Simulation summary

formula  space group  case  method  remark  surface energy per unit area [J/m2]  measured
(010)-oriented GeSi2N4 surface  P2_1/m  slab thickness = 6.0 Å  PET-OMat-S+D3(BJ) (machine-learned potential)  -  2.68  -
zinc-blende GaAs  F-43m  (110) surface, 18.3 Å film  PBE+D3(BJ)  doubtful: it includes the strain energy of another functional's geometry  0.81  surface energy 0.76 J/m² (single crystal, (110) face, double cantilever beam)
IrCuAl4  I422  (100) surface, 12.1 Å film  DFT-r2SCAN  doubtful: it includes the strain energy of another functional's geometry  1.69  -
(11-20)-oriented CsCd4As3 surface  R-3m  slab thickness = 4.5 Å  PET-OMAD-S (machine-learned potential)  -  0.36  -
(0001)-oriented hcp La surface  -  slab thickness = 15.2 Å  PBE+D3(BJ)  doubtful: it includes the strain energy of another functional's geometry  0.97  -
(010)-oriented Ta2O5 surface  Cmmm  slab thickness = 12.9 Å  DFT-r2SCAN  doubtful: it includes the strain energy of another functional's geometry  0.75  -
(001)-oriented Ti2NbN3 surface  I4/mmm  slab thickness = 12.9 Å  DFT-PBEsol  doubtful: it includes the strain energy of another functional's geometry  1.73  -
GaAl4As5  Cm  (010) surface, 8.0 Å film  DFT-r2SCAN  -  0.82  -
(110)-oriented BeZnO2 surface  I-42d  slab thickness = 7.6 Å  SevenNet-0 (machine-learned potential)  -  1.03  -
(11-20)-oriented Cu6Zn surface  R-3m  slab thickness = 5.1 Å  PET-MAD-S 1.6 (machine-learned potential)  -  1.72  -
(110)-oriented B1 TiC surface  -  slab thickness = 6.1 Å  MACE-MPA-0 (machine-learned potential)  -  3.43  TiC (Fm-3m): mean surface energy 1.19 J/m² (face)
(11-20)-oriented Sn2AsI surface  R-3m  slab thickness = 4.2 Å  DFT (LDA)  -  0.37  -